Crystal	Symmetry	Method	Mean atomic volume [Å³ per atom]
Pb2Ti2N3F3	Pmmm	GGA-PBE	13